Computed values

r2SCAN predicts that Y2FeIr4B4 [Fmmm] has a quadrupole asymmetry parameter for iron of 0.11.
r2SCAN predicts that Hf2PtAl2 [P4/mbm] has a quadrupole asymmetry parameter for hafnium of 0.12, a V_zz(Pt) of -5.36 ×10²¹ V/m² and a quadrupole asymmetry parameter for platinum of 0.00.
r2SCAN predicts that RhIrTaO6 [P4_2nm] has a quadrupole asymmetry parameter for tantalum of 0.27.
r2SCAN gives TaRhIrPt [Pmmm] a quadrupole asymmetry parameter for tantalum of 0.07.
r2SCAN predicts that WRhPt4 [Pmmm] has a quadrupole asymmetry parameter for tungsten of 0.62.
r2SCAN predicts that SrIrAlSi2 [I-4m2] has a quadrupole asymmetry parameter for silicon of 0.16.
r2SCAN predicts that La3Mg3Ir2Au [P-62m] has a quadrupole asymmetry parameter for lanthanum of 0.06.
r2SCAN predicts that W2IrB2 [Immm] has a quadrupole asymmetry parameter for boron of 0.17.
r2SCAN+rVV10 predicts that BiIrF8 [P2_1/m] has a quadrupole asymmetry parameter for bismuth of 0.04, a V_zz(Ir) of 33.7 ×10²¹ V/m² and a quadrupole asymmetry parameter for iridium of 0.03.
r2SCAN predicts that Mg2Ir3Si [Cmmm] has a quadrupole asymmetry parameter for silicon of 0.26.
r2SCAN predicts that Ba2Pd6PtGe [C2/m] has a quadrupole asymmetry parameter for barium of 0.29, a V_zz(Pt) of -21.9 ×10²¹ V/m² and a quadrupole asymmetry parameter for platinum of 0.16.
r2SCAN gives Ba2Pd6AuSi [C2/m] a quadrupole asymmetry parameter for barium of 0.27, a V_zz(Au) of -37.3 ×10²¹ V/m² and a quadrupole asymmetry parameter for gold of 0.25.
r2SCAN gives BaYAuSi3 [Fmmm] a quadrupole asymmetry parameter for yttrium of 0.48.
r2SCAN gives RhIrZn6 [Pmm2] a quadrupole asymmetry parameter for rhodium of 0.27, a V_zz(Ir) of -5.28 ×10²¹ V/m², a quadrupole asymmetry parameter for iridium of 0.07, a magnitude of the Ir quadrupole coupling constant of 104 MHz and a highest ν_NQR(Ir) of 52.1 MHz.
r2SCAN predicts that FeIr3 [Imm2] has a quadrupole asymmetry parameter for iron of 0.32.
r2SCAN gives Zr2PtAl2 [P4/mbm] a quadrupole asymmetry parameter for aluminum of 0.20.